Calculated properties

Calculations on Ti₇HfN₈O₄ [#44] with MACE-MPA-0 (machine-learned potential) yield a formation energy of -2.09 eV/atom.
Calculations on AlB₄N₃P₂ [#42] with r²SCAN+rVV10 yield a lattice parameter along the a axis of 2.889 Å, a lattice parameter b of 7.171 Å, a length of lattice vector c of 25.56 Å, a calculated density of 2.185 g/cm^3 and an average distance from each atom to its closest neighbor of 1.585 Å.
Calculations on YbTlSe₂ [#194] with PET-OMat-S (machine-learned potential) yield a B0 of 40 GPa.
With PET-OMAD-S (machine-learned potential), we obtain for Ta6HgAu [P4/mmm] an atomic volume of 17.7 A^3/atom.
Calculations on Co8Ru [I4/mmm] with GGA-PBEsol (remark: without LO-TO splitting) yield an ω_max(Γ) of 274 1/cm.
With GGA-PBEsol, we obtain for CaMn2P2 [I4/mmm] a lattice parameter along the a axis of 3.812 Å, a length of lattice vector c of 9.885 Å, a calculated density of 4.900 g/cm^3, an average distance from each atom to its closest neighbor of 2.382 Å, a shortest Ca nearest-neighbour distance of 3.000 Å and a first-shell Ca bond distance (max.) of 3.121 Å.
With rVV10, we obtain for Ga₅Mn₂Hf [#139] (FM state) a DOS within ~0.4 eV of EF of 0.438 states/eV per atom, a spin polarisation in the vicinity of the Fermi level of -8.90 % and a maximum spin magnetic moment on a single atom of 2.451 Bohr magnetons.
With LDA, we obtain for HgCdSe₂ [#123] a DOS within ~0.2 eV of EF of 0.331 states/eV per atom, an avg. Fermi velocity vF of 6.748 10⁵ m/s, a Hill-averaged shear modulus GH of 32.55 GPa, a Young's modulus (Voigt–Reuss–Hill average) of 86.18 GPa, a c11 of 124.3 GPa and a c12 of 74.95 GPa.
Calculations on C₄H₆N₆O₃ [#15] (under 3 GPa) with HSE06+D3 yield a theoretical band gap of 3.48 eV.
Calculations on SnCu₂SiBr₁₂ [#2] with PBEsol+DMFT yield a theoretical band gap of 0.00 eV.
When Mn3Ga (I4/mmm) is measured, the saturation moment per atom is 0.25 μB (tetragonal D0_22, approximate value). With GGA-PBEsol, we obtain for D022-Mn3Ga [I4/mmm] (remark: not the ground state) a net magnetic moment μ of 1.16 μB/atom.
With LDA, we obtain for MoBa₃Se₆ [#12] a theoretical band gap of 0.00 eV.
With LDA, we obtain for ZrSc₈P₆ [#148] (under 1.5 GPa) a DOS within ~0.4 eV of EF of 0.519 states/eV per atom.
Calculations on CuAgCs₂Br₆ [#139] (+2% equibiaxial strain in (001)) with r²SCAN yield a lattice parameter along the a axis of 7.651 Å, a length of lattice vector c of 11.29 Å, a calculated density of 4.607 g/cm^3, an average distance from each atom to its closest neighbor of 2.719 Å, a shortest Cs nearest-neighbour distance of 3.839 Å and a first-shell Cs bond distance (max.) of 3.921 Å.
Calculations on MgHgPb2P4 [I-4] (on the lattice of MgHgSn2P4) with HSE yield a theoretical smallest direct gap of 0.581 eV.
Calculations on CoK₂Te₂ [#72] (FM state) with HSE yield a theoretical band gap of 0.00 eV.
Calculations on AlGa₃InSb₅ [#8] with r²SCAN yield a shortest In nearest-neighbour distance of 2.766 Å and a first-shell In bond distance (max.) of 2.824 Å.
Calculations on HgAt₂ [#122] with HISS yield a c13 of 6.28 GPa, a c33 of 13.28 GPa, a c44 of 6.94 GPa, a polycrystalline Poisson's ratio ν (Hill average) of 0.233, a polycrystalline longitudinal sound velocity of 1.266 km/s and a polycrystalline shear wave velocity of 0.747 km/s.
Calculations on NiFe₂B [#82] (uniaxially strained by +0.5% along [001]) with GGA-PBEsol yield a DOS within ~0.4 eV of EF of 0.933 states/eV per atom, a spin polarisation in the vicinity of the Fermi level of -17.43 %, a maximum spin magnetic moment on a single atom of 1.869 Bohr magnetons, an E_strain of 0.280 meV/atom and a σ_uniaxial (tensile > 0) of 1.759 GPa.
With MACE-MPA-0 (machine-learned potential), we obtain for Zn₆Gd₂Ca [#191] an atomic volume of 21.3 A^3/atom.
With TM, we obtain for Hg2CdSeTe2 [P3m1] a theoretical band gap of 0.00 eV.
With GGA-PBEsol, we obtain for Pt₇Mn₃ [#12] (uniaxially strained by -3% along [010]) an atomic volume of 14.4 A^3/atom.
With HSE, we obtain for Sn₂Hg₂TeSSe₂ [#8] (remark: doubtful: it includes the strain energy of another functional's geometry) a formation energy of -0.18 eV/atom.
With SG4, we obtain for Co4PtAl5 [P4/mmm] (+1.6% biaxial strain in the (001) plane) a theoretical band gap of 0.00 eV.
Calculations on Ru₄PtPd₄Co₄ [#87] (in the Co₄Pd₄PtNi₄ lattice) with BEEF-vdW yield a DOS within ~0.4 eV of EF of 1.220 states/eV per atom, a spin polarisation in the vicinity of the Fermi level of -23.63 % and a maximum spin magnetic moment on a single atom of 1.398 Bohr magnetons.
With rVV10, we obtain for C₆H₇N₃O₃ [#14] (+0.8% equibiaxial strain in (001)) (remark: doubtful) a me* of 4.82 m0.
Calculations on Sc₂H₂FBr₃ [#156] with HSE06+D3 yield a theoretical smallest direct gap of 4.100 eV.
With GGA-PBEsol, we obtain for Pb2Cr3As2O2 [I-4m2] (-2% biaxial strain in the (001) plane) a lattice parameter along the a axis of 3.837 Å, a length of lattice vector c of 20.30 Å, a calculated density of 8.363 g/cm^3, an average distance from each atom to its closest neighbor of 2.306 Å, a shortest Pb nearest-neighbour distance of 2.561 Å and a first-shell Pb bond distance (max.) of 2.918 Å.
With AM05, we obtain for Ge2HgS2Te [P-3m1] a DOS within ~0.2 eV of EF of 0.088 states/eV per atom.
Calculations on IrCo2CuAl4 [R-3m] with GGA-PBEsol yield an atomic volume of 12.3 A^3/atom.
With GGA-PBEsol, we obtain for Pt₉MnSc₂ [#139] (remark: not the ground state) a lattice parameter along the a axis of 5.557 Å, a length of lattice vector c of 23.55 Å, a calculated density of 17.36 g/cm^3 and an average distance from each atom to its closest neighbor of 2.760 Å.
With mBEEF, we obtain for GaScRbF₇ [#74] (remark: doubtful) a harmonic average of the effective mass of holes over crystal directions of 7.712 m0.